Compound & Space group & System & Method & Remark & Result & expt. \\
\hline
KScTe₂ & P-3m1 & - & PBEsol & doubtful & mean clamped-ion dielectric constant 8.594; average κL at room temperature 3.120 W/mK; phonon thermal conductivity perpendicular to the c-axis at room temperature 3.544 W/mK; lattice thermal conductivity parallel to c (300 K) 2.271 W/mK; isotopically pure lattice thermal conductivity κ_pure at room temperature, averaged over x, y and z 3.179 W/mK; directionally averaged long-wavelength refractive index 2.932 & - \\
B₄PAsSb₂ & R3m & - & LDA & - & electron effective mass m* 0.32 m₀ & - \\
GaAsO₃ & R3m & - & PBEsol & - & enthalpy of formation -1.5 eV/atom & - \\
ZnS & P3m1 & +2% biaxial strain in the (11-20) plane, other dimensions held & HSEsol & - & theoretical Eg (direct) 3.012 eV & unstrained ZnS (sphalerite, F-43m): band gap = 3.7 eV (0 K) \\
BeO2 & Pa-3 & - & TPSS & - & electron effective mass m* 1.64 m₀ & - \\
MgK₂SiS₄ & I-42m & - & MACE-MPA-0 (machine-learned potential) & - & Voigt–Reuss–Hill shear modulus 13.22 GPa; Young's modulus (Voigt–Reuss–Hill average) 33.93 GPa; elastic stiffness coefficient c11 43.65 GPa; elastic stiffness coefficient c12 13.75 GPa; elastic stiffness coefficient c13 9.18 GPa; elastic stiffness coefficient c33 92.91 GPa & - \\
YScGe2 & Pm & - & HSE12 & - & theoretical bandgap 0.0 eV & - \\
Ni₂Pd₂V & C2/m & - & PBEsol & - & bulk elastic modulus 223 GPa & - \\